Calculated properties

compound, case, method, remark, zero-point correction to the reaction energy (from the separated reactants to the separated products) [eV]
amorphous Si3N4 with 4.3 NH2 and 4.3 NH per nm², "etch step (*N)SiF3 + HF(g) + HF(g) → *NH + HF(g) + SiF4(g) (HF breaking the last Si-N back bond, with a second HF as the proton's relay; once the site has reacted with 2 HF), one Si at the site coordinated before the step to F at 1.58, 1.58 and 1.58 Å and N at 1.67 Å, 1.16 nm² simulation cell", r2SCAN+rVV10, "its edge-sharing tetrahedra may be unusually reactive; one patch of a glass that a learned potential made; one site of one small amorphous model; the surface is metastable, as it has a lower form", 0.08